DFT results

crystal  system  theory  remark  result
low-density a-InGaZnO₄ (ρ = 5.53 g/cm³)  O atom (neighbours Ga at 1.82 Å (which has 4 O), Zn at 1.87 Å (4 O), Zn at 1.98 Å (4 O); 2.62 Å from the defect) at interstitial H (charge 0; as H on metal; nearest metals Zn at 1.8 Å, Zn at 1.8 Å, Zn at 3.4 Å, Zn at 3.4 Å and Ga at 3.5 Å)  DFT (r2SCAN)  a learned potential made the glass; this form is never the stable one in HSE06  ¹⁷O isotropic hyperfine coupling constant -24.2 MHz; ¹⁷O hyperfine tensor eigenvalue closest to zero -10.4 MHz; ¹⁷O hyperfine principal value (intermediate in magnitude) -10.6 MHz; largest-magnitude ¹⁷O A-tensor principal component -51.6 MHz
interstitial B at the Σ7 (321)[-111] symmetric tilt grain boundary in CsCl-type RuAl  GB solute coverage = 3.0 atoms nm⁻²  LAK + Landauer transport  the same calculation in r2SCAN missed its lab check on pure metals' clean boundaries; the solute changed the boundary's structure; may not be converged  change in specific resistance relative to the clean grain boundary 0.19 fΩ m²; RA 1.37 fΩ m²; mean electron reflection probability 65.2 %; conductance per area from the Landauer formula 0.4746 ×10¹⁵ S/m²